Computed values

compound & symmetry & case & functional & remark & result \\
\hline
4H-silicon carbide & - & Hf interstitial migration, path: the lowest for long-range travel within one plane, charge +4 & r2SCAN meta-GGA & not checked against measurements & migration energy 2.38 eV \\
the Ti vacancy on Si/Ti-terminated Mn5Si3-type Ti5Si3(10-10) & - & ideal cut, lowest-energy termination & RPBE & the same calculation in r2SCAN missed its lab check on pure metals' adatoms; a lower path may exist; uses lower magnetic states in which it wasn't relaxed & migration barrier across [001] 2.49 eV; sum of formation and migration energies for diffusion across [001], stoichiometric composition at 300 °C 3.92 eV \\
NiSi2 & Fm-3m & Ni on Si's site paired with one Si vacancy & DFT (PBEsol) & the same calculation in r2SCAN missed its lab check on diffusion in compounds & migration energy 1.54 eV; migration barrier Em (reference: lowest metastable intermediate on the minimum-energy path) 1.32 eV \\
isolated Al adatom on tetragonal D0_22 Al3Hf(112) with Al termination & - & most stable of the surface-atom displacements tried in the original surface cell & RPBE & the same calculation in r2SCAN missed its lab check on pure metals' adatoms; uses lower magnetic states in which it wasn't relaxed & migration energy Em for motion along [11-1] 0.84 eV; Arrhenius activation energy for diffusion (formation + migration) in direction [11-1], stoichiometric material at 300 °C 1.29 eV; migration barrier across [11-1] 0.74 eV; sum of formation and migration energies for diffusion across [11-1], stoichiometric composition at 300 °C 1.18 eV \\